Simulation summary

HfO2 (Pca21), Mg on Hf's site next to Si on Hf's site, charge -3, spin 1/2, about C1 symmetry, nucleus: O with 3 Hf at 2.04 to 2.14 Å, 2.82 Å from the atom with the most spin by PBEsol on HSE06 geometries (remark: the electron may be partly the host's own) → isotropic ¹⁷O hyperfine coupling a -21.3 MHz, axial ¹⁷O hyperfine coupling b (A∥ = a + 2b) -2.96 MHz, quadrupole coupling eQVzz/h of ¹⁷O 1.43 MHz, net spin on the atom (in its Voronoi cell) 0.039 electrons
α-Al₂O₃ (R3̄c), Zn(Al)-Zr(Al) pair, charge +1, spin 1/2, about C1 symmetry, nucleus: O with 4 Al at 1.88 to 2.04 Å, 2.42 Å from the atom with the most spin by DD-PBE0 on HSE06 geometries → isotropic ¹⁷O hyperfine coupling a -29.7 MHz, axial ¹⁷O hyperfine coupling b (A∥ = a + 2b) -29.5 MHz, quadrupole coupling eQVzz/h of ¹⁷O -1.33 MHz, net spin on the atom (in its Voronoi cell) 0.168 electrons